| crystal | space group | case | method | result |
|---|---|---|---|---|
| Hf3SnSe2S6 | - | sheet, +3% biaxial strain in its plane | MACE-MPA-0+D3(BJ) (machine-learned potential) | total energy per atom referenced to zero strain 17.38 meV per atom; average in-plane stress (tensile positive) 2.180 N/m |
| CsW₂O₆ | Fd-3m | ε_biax = +2% in the (001) plane | PBEsol | total energy per atom referenced to zero strain 8.781 meV per atom; mean in-plane stress σ∥ (positive = tensile) 4.663 GPa |
| SrCaTi2O6 | Cmmm | +2% biaxial strain in the (001) plane | PBE | total energy per atom referenced to zero strain 8.011 meV per atom; mean in-plane stress σ∥ (positive = tensile) 5.540 GPa |
| Ga₅As₂Sb₃ | R3m | ε_biax = +1% in the (0001) plane | PBEsol | total energy per atom referenced to zero strain 1.847 meV per atom; mean in-plane stress σ∥ (positive = tensile) 1.206 GPa |
| In₃Sb₃SeTe₈ | Cm | ε_biax = -1.6% in the (001) plane | PET-OMat-S+D3(BJ) (machine-learned potential) | total energy per atom referenced to zero strain 2.698 meV per atom; mean in-plane stress σ∥ (positive = tensile) -0.936 GPa |
| BaCaF₄ | R-3m | ε_biax = +0.75% in the (11-20) plane | PBE | total energy per atom referenced to zero strain 0.535 meV per atom; mean in-plane stress σ∥ (positive = tensile) 0.644 GPa |
| TiWO5 | Pmc21 | +1% biaxial strain in the (001) plane | PET-OMAD-S (machine-learned potential) | total energy per atom referenced to zero strain 0.219 meV per atom; mean in-plane stress σ∥ (positive = tensile) 0.037 GPa |
| TiNb2Mo3N6 | P3m1 | +2.25% shear strain between [11-20] and [1-100] | PET-OMat-S (machine-learned potential) | total energy per atom referenced to zero strain 2.391 meV per atom; shear stress 3.297 GPa |
| TaNb2VO10 | Amm2 | +2% biaxial strain in the (100) plane, other dimensions held | PBEsol | total energy per atom referenced to zero strain 7.844 meV per atom; mean in-plane stress σ∥ (positive = tensile) 4.039 GPa |
| SiGeO4 | Cmmm | -2.25% biaxial strain in the (001) plane, other dimensions held | rigid-ion Morse (force field) | total energy per atom referenced to zero strain 19.36 meV per atom; mean in-plane stress σ∥ (positive = tensile) -16.62 GPa |
| VReS4 | - | sheet, +1% biaxial strain in its plane | MACE-MPA-0 (machine-learned potential) | total energy per atom referenced to zero strain 15.10 meV per atom; average in-plane stress (tensile positive) 0.636 N/m |
| skutterudite CoAs₃ | - | +3% shear, axes [001] and [110] | r2SCAN | total energy per atom referenced to zero strain 4.299 meV per atom; shear stress 2.663 GPa |
| InSbTe₃ | - | freestanding sheet, biaxial strain ε∥ = -1.5% | PBEsol | total energy per atom referenced to zero strain 3.786 meV per atom; average in-plane stress (tensile positive) -1.202 N/m |
| Tl₂ClI | - | freestanding sheet, biaxial strain ε∥ = +6% | rSCAN | total energy per atom referenced to zero strain 27.53 meV per atom; average in-plane stress (tensile positive) 1.098 N/m |
| Co₂Cu | P-3m1 | ε_biax = +1% in the (0001) plane | MEAM (force field) | total energy per atom referenced to zero strain 2.192 meV per atom; mean in-plane stress σ∥ (positive = tensile) 2.991 GPa |
| W₂Se₃S | Cm | (001) in-plane biaxial strain of +2.4%, no out-of-plane cell relaxation | PET-OMAD-S+D3(BJ) (machine-learned potential) | total energy per atom referenced to zero strain 17.98 meV per atom; mean in-plane stress σ∥ (positive = tensile) 6.223 GPa |